Calculated properties

We ran rev-vdW-DF2 on the reaction Al(CH3)I2* → Al(CH3)I* + I* on Al-terminated Al3Ti(110) and found that its TS Al···I distance (bond cleavage) is 3.20 Å, its imaginary frequency of the transition state (magnitude, rigid slab) is 22 cm^-1, its net adsorbate charge at the transition state from Bader analysis is -1.06 e and its ZPE correction to Ea,fwd is 0.00 eV.

When the reaction In(Me2amd)* + H(Me2amd)(g) → In(Me2amd)2* + H* (on O) (Me2amd = N,N'-dimethylacetamidinate) at a top In atom (originally bonded to 5 O) on clean In2O3(111) slab with the bixbyite structure (surface area of 1.78 nm² per cell) is calculated with RPBE//r²SCAN+rVV10 (remark: not checked against measurements; a state may be metastable), the ligand-uptake reaction energy is 1.10 eV.